1. Cu3Ir2 in R-3m: DFT-PBEsol rigidity modulus 112 GPa, elastic modulus 290 GPa